Simulation summary

compound & symmetry & case & method & remark & result \\
\hline
AlGa & P4/mmm & at 6 GPa & DFT (LDA) & - & mean Fermi velocity 15.57 10⁵ m/s \\
BiSb$_3$S$_6$ & - & free-standing 2D crystal & PW91 & - & ionization potential 5.9 eV \\
HfZrO4 & P-4m2 & +1.6% biaxial strain in the (110) plane, other dimensions held & PBE0@PBE & - & calculated smallest direct gap 7.013 eV \\
TiTaO$_4$ & R$\bar{3}$m, no. 166 & - & DFT (PBE) & - & density 7.990 g/cm³; mean distance to the nearest neighbour 2.092 Å; lattice constant a 3.559 Å; lattice constant c 16.64 Å; mean distance from the Ti site to its 8 nearest neighbours 2.186 Å \\
LaIrGe3 & I4mm & at 4 GPa & DFT (PBE) & - & density of states within about 0.2 eV of the Fermi level 0.312 states/eV per atom \\
La2PN & P4/mmm & - & optB88-vdW & - & bulk modulus 84 GPa \\
TaSiC$_2$ & P3m1, no. 156 & 12% unlike-species pairs, P3m1 ordering & TPSS & doubtful: it includes the strain energy of another functional's geometry & energy relative to the P63mc order -134.1 meV/atom \\
VW$_3$ & Cmmm, no. 65 & +2.4% (010) biaxial strain, out-of-plane dimension fixed & DFT (PBEsol) & - & lowest optical phonon at the zone centre (negative if imaginary) 87.55 cm⁻¹ \\